First-principles data

* gaseous Hf(MeCp)⁻, triplet, anion of: (methylcyclopentadienyl)hafnium: PBE0-D3(BJ)//ωB97X-D3(BJ) (remark: a ground state's spin is unsure; more diffuse functions might bind the anion more) singlet–triplet electronic energy gap (ES − ET) 0.26 eV
* β-Si3N4 (P63/m), B on Si's site next to Hf on Si's site, charge 0, C1 but nearly Cs symmetry, atom: the defect's B, with 4 N as neighbours: r²SCAN Einstein wavenumber ν̃_E in the stiffest direction with the remaining atoms held fixed 765 cm-1, Einstein wavenumber along the intermediate principal axis (all other atoms fixed) 726 cm-1, single-atom vibrational frequency in the softest direction with all other atoms frozen 570 cm-1
* interstitial O near the a-HfO₂/a-In₃GaZn₂O₈ interface, 5.8 Å into the amorphous In3GaZn2O8 from interface 2, bonded to 1 O at charge +2, bonded to 1 Ga + 2 In + 1 Zn at charge -2: HSE (remark: one site in one model; the glass itself may hold the carrier; the defect moves or rebonds away from this site; not converged with the cell's size; this method missed its lab check; includes rebonding) mass-weighted atomic displacement on charge capture or emission, ΔQ (0/-2) 14.8 amu^½ Å
* cobalt monosilicide (#198), isolated [110] nanowire with a diameter of 0.55 nm, made, periodic Co₇Si₇ cell of 14 atoms, current parallel to the wire, at 300 K: r²SCAN (remark: not checked against measurements; partly reconstructed from the ideal cut; magnetic here, unlike the bulk, perhaps spuriously) Sharvin conductance at a Fermi-level offset of -0.2 eV 1.59 G₀, Sharvin conductance at a Fermi-level offset of -0.1 eV 0.637 G₀, Sharvin conductance at a Fermi-level offset of +0.1 eV 0.775 G₀, Sharvin conductance at a Fermi-level offset of +0.2 eV 1.59 G₀
* the reaction SiI2* → SiI* + I* on Ni/Si-terminated NiSi(111): rev-vdW-DF2 (remark: this method missed its lab check; the surface itself rearranges; a bond is so stretched that an adsorbate may be little more than its pieces; the saddle has no imaginary mode on a rigid slab; the barrier may be too low, as DFT didn't follow the whole path) Ea from the adsorbed reactant 0.03 eV
* gas-phase dissociation BH(NMe2)2⁺ → B(NMe2)2 + H⁺: ωB97M-V//ωB97X-D3(BJ) (remark: not checked against measurements) reaction energy for dissociation at 0 K 10.30 eV
* amorphous HfO2 with 6.7 OH per nm², surface Hf atom (bonded to 7 O, and to F of the adsorbate; 4.4 Å below the adsorbate-free surface's top heavy atom; one of 2 alike) beside reacted ClF3 (split into ClF (with no bond to the surface) and 2 × F (on Hf)), coverage 0.84 per nm²: r2SCAN ΔSCF on r2SCAN+rVV10 geometries (remark: its lab check passed, but had no case like this; one small patch, and a learned potential made the glass; its calibration, in a metal, may not carry over; other products may be lower; less sure for a transition metal in a compound) BE(Hf 4f7/2) relative to E_vac of the surface prior to adsorption (single-line experimental calibration) 20.64 eV
* gas-phase reaction SiH3I → SiH2 + HI: r2SCAN-D4//PBE0-D3(BJ) (remark: the same calculation in ωB97M-V missed its lab check on main-group barriers; the saddle lies below the separated products) activation enthalpy of an individual reaction step at 298 K 288.0 kJ/mol
* Br⁻ formation from gaseous SeBr₃ by electron-induced ion-pair dissociation, leaving SeBr₂⁺: B2GP-PLYP-D3(BJ)//ωB97X-D3(BJ) (remark: not checked against measurements) thermodynamic threshold energy at 0 K 6.37 eV
* gas-phase dissociative electron attachment e⁻ + SnH2(NMe3) → SnH(NMe3)⁻ (as loosely held pieces) + H: r2SCAN-D4//ωB97X-D3(BJ) (remark: not checked against measurements) thermodynamic threshold energy at 0 K 2.13 eV
* Sb/1H-MoTe₂ monolayer with one upper-face Te monovacancy (one Sb atom, no substrate), transition state for permeation through the layer: r2SCAN+rVV10 E_def(sheet) 4.65 eV
* a free-standing (101) film of 6 cation layers cut from anatase (I41/amd) TiO2, 2×1 cell, bare: r2SCAN+rVV10 (remark: not checked against measurements) average surface M–O_2c bond length 1.83 angstrom, average Bader charge on surface O atoms bonded to 2 cations -1.03 e, average surface M–O_3c bond length 1.97 angstrom, average Bader charge on surface O atoms bonded to 3 cations -1.21 e